Computed values

SrSnSb₂ [P4/mmm] | r²SCAN+rVV10 | width of the hyperbolic range of photon energy 0.00 eV | chroma C* 3 | lightness L* 91 | redness a* -1 | yellowness b* 3 | least plasma energy over polarisations 5.09 eV
KCdSn₃ [I4mm] | r2SCAN | width of the hyperbolic range of photon energy 1.01 eV | chroma C* 12 | lightness L* 72 | redness a* 2 | yellowness b* -11 | least plasma energy over polarisations 1.79 eV
211 MAX phase Ti₂AlC | r2SCAN | width of the hyperbolic range of photon energy 0.00 eV | chroma C* 4 | lightness L* 72 | redness a* 1 | yellowness b* -3 | least plasma energy over polarisations 2.20 eV
SrCaCu₂O₄ [I4/mmm] | r2SCAN | width of the hyperbolic range of photon energy 1.66 eV | chroma C* 15 | lightness L* 52 | redness a* 13 | yellowness b* 6 | least plasma energy over polarisations 0.49 eV
CaMgIn₆ [Fm-3m] | r2SCAN | width of the hyperbolic range of photon energy 0.00 eV | chroma C* 2 | lightness L* 95 | redness a* 1 | yellowness b* 2 | least plasma energy over polarisations 7.62 eV
PdPtTe₃ [R-3m] | r2SCAN | width of the hyperbolic range of photon energy 0.00 eV | chroma C* 7 | lightness L* 86 | redness a* -1 | yellowness b* 7 | least plasma energy over polarisations 2.76 eV
K₂IrSe₆ [R-3] | r²SCAN+rVV10 | width of the hyperbolic range of photon energy 0.00 eV | chroma C* 2 | lightness L* 60 | redness a* -1 | yellowness b* 1 | least plasma energy over polarisations 1.42 eV
Ga3TaSi2N4 [P-6m2] | r²SCAN+rVV10 | width of the hyperbolic range of photon energy 1.07 eV | chroma C* 5 | lightness L* 90 | redness a* 2 | yellowness b* 5 | least plasma energy over polarisations 0.42 eV
Heusler ScNi₂Sn | r2SCAN | width of the hyperbolic range of photon energy 0.00 eV | chroma C* 15 | lightness L* 72 | redness a* 13 | yellowness b* 7 | least plasma energy over polarisations 4.01 eV
Rb₂Au₃Tl [Pmma] | r²SCAN+rVV10 | width of the hyperbolic range of photon energy 0.00 eV | chroma C* 3 | lightness L* 78 | redness a* 1 | yellowness b* 3 | least plasma energy over polarisations 1.54 eV
BaAlSn [P-6m2] | r2SCAN | width of the hyperbolic range of photon energy 0.16 eV | chroma C* 7 | lightness L* 71 | redness a* 0.00 | yellowness b* 7 | least plasma energy over polarisations 2.33 eV
CaAuCd [Pnma] | r2SCAN | width of the hyperbolic range of photon energy 0.00 eV | chroma C* 5 | lightness L* 83 | redness a* -4 | yellowness b* -1 | least plasma energy over polarisations 4.20 eV
Ba₃Cd₂Sb₄ [C2/m] | r²SCAN+rVV10 | width of the hyperbolic range of photon energy 0.08 eV | chroma C* 1 | lightness L* 72 | redness a* -1 | yellowness b* 0.00 | share of sunlight that a flat surface absorbs 63 %
ScBeB [P6₃/mmc] | r2SCAN | width of the hyperbolic range of photon energy 0.00 eV | chroma C* 9 | lightness L* 81 | redness a* -2 | yellowness b* 8 | least plasma energy over polarisations 3.69 eV
HfSb [P2₁3] | r2SCAN | width of the hyperbolic range of photon energy 0.00 eV | chroma C* 1 | lightness L* 74 | redness a* 0.00 | yellowness b* 1 | least plasma energy over polarisations 4.10 eV
6R-CaGe2 [R-3m] | r2SCAN | width of the hyperbolic range of photon energy 0.00 eV | chroma C* 5 | lightness L* 75 | redness a* -2 | yellowness b* -5 | share of sunlight that a flat surface absorbs 56 %
BaPd2As2 [P4/mmm] | r2SCAN | width of the hyperbolic range of photon energy 0.00 eV | chroma C* 5 | lightness L* 68 | redness a* -1 | yellowness b* 5 | least plasma energy over polarisations 3.19 eV
RuO2 [Pa-3] | r2SCAN | width of the hyperbolic range of photon energy 0.00 eV | chroma C* 34 | lightness L* 70 | redness a* 9 | yellowness b* 33 | least plasma energy over polarisations 2.54 eV
Th2CSb [R-3m] | r2SCAN | width of the hyperbolic range of photon energy 0.27 eV | chroma C* 13 | lightness L* 68 | redness a* 13 | yellowness b* 3 | least plasma energy over polarisations 1.36 eV
Zr₂RuPt [Fm-3m] | r2SCAN | width of the hyperbolic range of photon energy 0.00 eV | chroma C* 8 | lightness L* 68 | redness a* 8 | yellowness b* -3 | least plasma energy over polarisations 5.96 eV
Cu2SnTe3 [Imm2] | r²SCAN+rVV10 | width of the hyperbolic range of photon energy 0.00 eV | chroma C* 6 | lightness L* 65 | redness a* -3 | yellowness b* -5 | share of sunlight that a flat surface absorbs 63 %
Na₃Pd₄As₄ [Pmmm] | r2SCAN | width of the hyperbolic range of photon energy 0.00 eV | chroma C* 14 | lightness L* 74 | redness a* 1 | yellowness b* 14 | least plasma energy over polarisations 3.14 eV
Th₆SiP₇ [R3] | r2SCAN | width of the hyperbolic range of photon energy 0.00 eV | chroma C* 4 | lightness L* 72 | redness a* 2 | yellowness b* -4 | least plasma energy over polarisations 1.72 eV
PdTl [Pm-3m] | r2SCAN | width of the hyperbolic range of photon energy 0.00 eV | chroma C* 12 | lightness L* 81 | redness a* 4 | yellowness b* 11 | least plasma energy over polarisations 6.99 eV